Simulation summary

BLYP run on titanium iridium phosphide (TiIrP) [Pnma] finished: density of electronic states g(E) within roughly 0.4 eV on either side of the Fermi level = 0.405 states/eV per atom